With PBEsol on HSE06 geometries, we obtain for Ti in an interstitial position (Tiᵢ) in diamond cubic elemental silicon (charge +2, spin 1, about C3v symmetry, nucleus: Si with 4 Si at 2.35 to 2.36 Å, 5.95 Å from the atom with the most spin, mean of 3 alike) a net spin on the atom (in its Voronoi cell) of 0.004 electrons.